Computed values

- bilayer with ZrSe₂ below and ZrSSe above, AbC BaC stacking, ZrSSe layered S-Zr-Se from the bottom, sites lettered from the bottom, anions in capitals, strained to a common lattice: HSE06-D3(BJ) on r2SCAN+rVV10 geometries (remark: not checked against measurements) electrostatic potential step (vacuum above minus below) -92.8 mV
- vdW bilayer of GaSe with zero twist angle and AbbA BccB stacking, at -4% biaxial strain, sites lettered from the bottom, anions in capitals: optB86b-vdW (remark: not checked against measurements) electrostatic potential step (vacuum above minus below) -20.4 mV, interlayer shear mode of rigid layers 12.1 cm-1, interlayer breathing mode of rigid layers 24.1 cm-1, mean electrostatic potential at the upper layer's atoms minus the lower's -20.3 mV